Calculated properties

Q: What does r2SCAN give for the 14 non-hydroxyl O atoms (those within 4 Å of the defect) at interstitial H (charge +1; as a hydroxyl; nearest metals Zn at 2.3 Å, Ga at 2.4 Å, Zn at 2.8 Å, Ga at 3.0 Å and Ga at 3.1 Å) in a-GaZnO (Ga:Zn = 2:1) (remark: not checked against measurements; a learned potential made the glass; without the cell's charged background, about 0.2 eV higher per unit of positive charge)?
A: The mean O 1s binding energy shift in the initial-state approximation, relative to the same atoms without the defect is 0.06 eV.

Task: estimate the r2SCAN result for the 15 O atoms (those within 4 Å of the defect) at an O vacancy holding one H (charge -1; as H on metal; the missing O was bonded to 1 In and 2 Zn; nearest metals Zn at 1.6 Å, Zn at 1.8 Å, In at 1.8 Å, In at 2.8 Å and Zn at 2.8 Å) in amorphous mixed oxide of indium, gallium and zinc in the atomic proportions 1:1:4 (remark: not checked against measurements; a learned potential made the glass; metals trap two of the electrons, and in HSE06 such forms are almost never as stable as charge +1; without the cell's charged background, about 0.2 eV higher per unit of positive charge).
Answer: mean O 1s binding energy shift in the initial-state approximation, relative to the same atoms without the defect -0.12 eV

Q: What does r2SCAN give for the 12 O atoms (those within 4 Å of the defect) at an O vacancy holding one H (charge +1; as H on metal; the missing O was bonded to 1 Ga and 3 Zn; nearest metals Zn at 1.9 Å, Zn at 1.9 Å, Ga at 2.4 Å, Zn at 3.0 Å and Ga at 3.4 Å) in amorphous mixed oxide of indium, gallium and zinc in the atomic proportions 1:3:2 (remark: not checked against measurements; a learned potential made the glass; without the cell's charged background, about 0.2 eV higher per unit of positive charge)?
A: The mean O 1s binding energy shift in the initial-state approximation, relative to the same atoms without the defect is 0.00 eV.

Q: What does r2SCAN give for the 13 O atoms (those within 4 Å of the defect) at an O vacancy holding one H (charge +1; as H on metal; the missing O was bonded to 2 In, 1 Ga and 1 Zn; nearest metals Ga at 1.6 Å, Zn at 2.1 Å, In at 2.4 Å, In at 2.5 Å and Ga at 3.2 Å) in amorphous mixed oxide of indium, gallium and zinc in the atomic proportions 4:1:1 (remark: not checked against measurements; a learned potential made the glass; without the cell's charged background, about 0.2 eV higher per unit of positive charge)?
A: The mean O 1s binding energy shift in the initial-state approximation, relative to the same atoms without the defect is 0.08 eV.

Task: estimate the r2SCAN result for the 10 O atoms (those within 4 Å of the defect) at interstitial H (charge -1; as H on metal; nearest metals Zn at 1.7 Å, Zn at 1.8 Å, Zn at 1.9 Å, Ga at 3.5 Å and In at 3.5 Å) in amorphous mixed oxide of indium, gallium and zinc in the atomic proportions 2:1:3 (remark: not checked against measurements; a learned potential made the glass; usually not the lowest form at this charge; includes a lasting rearrangement of the glass; without the cell's charged background, about 0.2 eV higher per unit of positive charge).
Answer: mean O 1s binding energy shift in the initial-state approximation, relative to the same atoms without the defect 0.08 eV

Q: What does r2SCAN give for the 13 O atoms (those within 4 Å of the defect) at an O vacancy (charge +2; the missing O was bonded to 2 In and 1 Zn; nearest metals Zn at 2.3 Å, In at 2.5 Å, In at 2.9 Å, Zn at 3.2 Å and In at 3.2 Å) in amorphous In-Zn oxide (In:Zn = 5:1) (remark: not checked against measurements; a learned potential made the glass; without the cell's charged background, about 0.2 eV higher per unit of positive charge)?
A: The mean O 1s binding energy shift in the initial-state approximation, relative to the same atoms without the defect is 0.18 eV.

Q: What does r2SCAN give for the 13 non-hydroxyl O atoms (those within 4 Å of the defect) at interstitial H (charge -1; as a hydroxyl; nearest metals Zn at 2.5 Å, In at 2.8 Å, Zn at 2.9 Å, Zn at 3.1 Å and In at 3.1 Å) in amorphous In-Zn oxide (In:Zn = 1:2) (remark: not checked against measurements; a learned potential made the glass; it may ionize in a larger cell; metals trap two of the electrons, and in HSE06 such forms are almost never as stable as charge +1; without the cell's charged background, about 0.2 eV higher per unit of positive charge)?
A: The mean O 1s binding energy shift in the initial-state approximation, relative to the same atoms without the defect is 0.03 eV.

Task: estimate the r2SCAN result for the 14 O atoms (those within 4 Å of the defect) at interstitial H (charge -1; as H on metal; nearest metals In at 1.9 Å, In at 2.0 Å, Ga at 3.2 Å, Ga at 3.2 Å and In at 3.5 Å) in a-InGaO (In:Ga = 1:2) (remark: not checked against measurements; a learned potential made the glass; usually not the lowest form at this charge; includes a lasting rearrangement of the glass; without the cell's charged background, about 0.2 eV higher per unit of positive charge).
Answer: mean O 1s binding energy shift in the initial-state approximation, relative to the same atoms without the defect 0.09 eV

Task: estimate the r2SCAN result for the 14 non-hydroxyl O atoms (those within 4 Å of the defect) at two interstitial H from a split H2 (charge 0; as one H on metal and a hydroxyl; the metals nearest to either H are In at 1.8 Å, Ga at 2.6 Å, In at 2.7 Å, In at 2.7 Å and In at 2.8 Å) in a-InGaO (In:Ga = 2:1) (remark: not checked against measurements; a learned potential made the glass).
Answer: mean O 1s binding energy shift in the initial-state approximation, relative to the same atoms without the defect 0.05 eV

Q: What does r2SCAN give for the 15 O atoms (those within 4 Å of the defect) at an O vacancy holding one H (charge -1; as H on metal; the missing O was bonded to 3 Ga; nearest metals Ga at 1.6 Å, Ga at 1.7 Å, Ga at 2.2 Å, Ga at 3.2 Å and Ga at 3.3 Å) in a-GaZnO (Ga:Zn = 5:1) (remark: not checked against measurements; a learned potential made the glass; metals trap two of the electrons; without the cell's charged background, about 0.2 eV higher per unit of positive charge)?
A: The mean O 1s binding energy shift in the initial-state approximation, relative to the same atoms without the defect is -0.07 eV.

Task: estimate the r2SCAN result for the 10 O atoms (those within 4 Å of the defect) at interstitial H (charge -1; as H on metal; nearest metals Zn at 1.6 Å, Zn at 2.0 Å, Zn at 2.7 Å, Zn at 2.9 Å and Zn at 3.0 Å) in a-GaZnO (Ga:Zn = 1:2) (remark: not checked against measurements; a learned potential made the glass; usually not the lowest form at this charge; includes a lasting rearrangement of the glass; without the cell's charged background, about 0.2 eV higher per unit of positive charge).
Answer: mean O 1s binding energy shift in the initial-state approximation, relative to the same atoms without the defect 0.15 eV

Q: What does r2SCAN give for the 12 O atoms (those within 4 Å of the defect) at interstitial H (charge -1; as H on metal; nearest metals In at 1.9 Å, In at 2.0 Å, Zn at 2.9 Å, In at 3.1 Å and In at 3.1 Å) in a-InZnO (In:Zn = 2:1) (remark: not checked against measurements; a learned potential made the glass; usually not the lowest form at this charge; without the cell's charged background, about 0.2 eV higher per unit of positive charge)?
A: The mean O 1s binding energy shift in the initial-state approximation, relative to the same atoms without the defect is -0.04 eV.

Q: What does r2SCAN give for the 10 O atoms (those within 4 Å of the defect) at interstitial H (charge -1; as H on metal; nearest metals Zn at 1.6 Å, Zn at 1.6 Å, Zn at 2.6 Å, Zn at 2.7 Å and Zn at 2.9 Å) in amorphous In-Zn oxide (In:Zn = 1:5) (remark: not checked against measurements; a learned potential made the glass; the structure isn't a minimum in HSE06; usually not the lowest form at this charge; includes a lasting rearrangement of the glass; without the cell's charged background, about 0.2 eV higher per unit of positive charge)?
A: The mean O 1s binding energy shift in the initial-state approximation, relative to the same atoms without the defect is -0.08 eV.

Task: estimate the r2SCAN result for the 15 O atoms (those within 4 Å of the defect) at an O vacancy holding two H (charge 0; as two H on metals; the missing O was bonded to 2 Ga and 1 Zn; nearest metals Zn at 1.7 Å, Ga at 1.9 Å, Ga at 2.1 Å, Ga at 3.1 Å and Zn at 3.3 Å) in amorphous mixed oxide of indium, gallium and zinc in the atomic proportions 1:2:1 (remark: not checked against measurements; a learned potential made the glass).
Answer: mean O 1s binding energy shift in the initial-state approximation, relative to the same atoms without the defect 0.02 eV

Q: What does r2SCAN give for the 12 non-hydroxyl O atoms (those within 4 Å of the defect) at interstitial H (charge +1; as a hydroxyl; nearest metals Ga at 2.3 Å, Ga at 2.6 Å, In at 2.6 Å, In at 3.0 Å and Ga at 3.0 Å) in amorphous mixed oxide of indium, gallium and zinc in the atomic proportions 2:3:1 (remark: not checked against measurements; a learned potential made the glass; without the cell's charged background, about 0.2 eV higher per unit of positive charge)?
A: The mean O 1s binding energy shift in the initial-state approximation, relative to the same atoms without the defect is 0.12 eV.

Q: What does r2SCAN give for the 16 O atoms (those within 4 Å of the defect) at an O vacancy with one H 2.9 Å away (charge -1; as H on metal; the missing O was bonded to 1 Ga and 3 Zn; the metals nearest to the vacant site are Zn at 1.7 Å, Ga at 1.7 Å, Zn at 1.7 Å, Zn at 2.6 Å and Zn at 2.9 Å) in amorphous mixed oxide of indium, gallium and zinc in the atomic proportions 1:3:6 (remark: not checked against measurements; a learned potential made the glass; metals trap two of the electrons, and in HSE06 such forms are almost never as stable as charge +1; without the cell's charged background, about 0.2 eV higher per unit of positive charge)?
A: The mean O 1s binding energy shift in the initial-state approximation, relative to the same atoms without the defect is -0.15 eV.